rhombohedral LiNbO3 (space group R3c), Rh_Nb center, 1 in 8
functional: r2SCAN meta-GGA
lattice constant a: 5.121 Å
unit-cell edge length c: 13.81 Å
doped-site bond distance d_avg, averaged over the 6 nearest neighbours: 1.967 Å
lattice volume change on a per-atom basis: -1.153 %

NiSn2 (space group Pnma), (010) surface, 4.0 Å film
functional: DFT (PBEsol)
E_surf: 0.98 J m-2